DFT results

DFT-PBEsol run on GaAl3Se6 (Cm) finished: formation energy = -0.7 eV per atom
DFT (LDA) run on Sc4InN5 (R-3m) finished: mean electron effective mass = 0.37 electron masses
DFT-PBE run on CsRbFCl (P4mm), uniaxial [110] strain of +1% (remark: without LO-TO splitting) finished: highest zone-center phonon frequency = 170 cm⁻¹
DFT-r2SCAN run on TiNi4Al (F-43m) finished: formation energy = -0.4 eV per atom
GFN1-xTB (tight binding) run on Ti (P6/mmm) finished: lowest optical phonon at the zone centre (negative if imaginary) = -48.76 cm⁻¹
DFT (LDA) run on Cr3Se4 (C2/m), no spin finished: density of states within about 0.4 eV of the Fermi level = 0.932 states/eV per atom
DFT-PBEsol run on Ag8S (F-43m) finished: density of states within about 0.2 eV of the Fermi level = 0.183 states/eV per atom, energy relative to the Immm structure = 120.5 meV/atom
DFT-PBEsol run on HgZnSTe (P3m1), at 4.5 GPa finished: lattice constant a = 4.032 Å, lattice constant c = 6.965 Å, density = 7.208 g/cm³, mean distance to the nearest neighbour = 2.451 Å, shortest distance from Te to its first shell of neighbours = 2.574 Å, longest distance from Te to its first shell of neighbours = 2.715 Å